- monoclinic As4Au (space group P2_1/c, no. 14): r2SCAN electrons per atom (filled shells, Au 5d) 9.5, band centre from the Fermi level (filled shells, Au 5d) -4.80 eV, electrons per atom (filled shells, As 4s) 1.8, band centre from the Fermi level (filled shells, As 4s) -11.24 eV, electrons per atom (filled shells, As 4p) 3.3, band centre from the Fermi level (filled shells, As 4p) -4.06 eV
- rhombohedral Ir3K4RhSe8 (space group R-3m, no. 166): r2SCAN nearest neighbours (Ir–Se) 2.53 Å, nearest neighbours (Rh–Se) 2.54 Å, nearest neighbours (K–Se) 3.23 Å
- tetragonal B2BaNRh2 (space group I4/mmm, no. 139): r2SCAN reflectance (450 nm) 48 %, reflectance (550 nm) 44 %, reflectance (633 nm) 40 %, reflectance (650 nm) 40 %
- rhombohedral Ag2CaCu9 (space group R-3m, no. 166): r2SCAN unscreened plasma energy of free electrons 5.44 eV, least unscreened plasma energy over polarisations 5.12 eV, lowest plasmon 7.48 eV, plasmonic quality −ε1/ε2 at 633 nm 0.96, sunlight absorbed by an opaque piece 28 %, daylight through a 10 nm film 32 %
- orthorhombic H5Li2Pd (space group Cmcm, no. 63): r2SCAN quadrupole coupling size (Pd) 55.1 MHz, highest NQR line (Pd) 16.5 MHz
- cubic CdCs2F6Pb (space group Fm-3m, no. 225): r2SCAN shifted to the HSE06 gap refractive index at long wavelengths 1.63, electronic permittivity 2.66, refractive index at 589 nm 1.65, Abbe number 42, onset of direct absorption at 1 per μm 5.98 eV, calculated onset above band gap 0.76 eV
- RbKPdS2 (space group Imm2): r2SCAN+rVV10 electron mass (along a) 0.46 m_e, electron mass (along b) 0.78 m_e, electron mass (along c) 17 m_e
- monoclinic Au2CeNa2Se4 (space group C2/m, no. 12): r2SCAN states at Fermi level with spin-orbit coupling 0.65 per eV per atom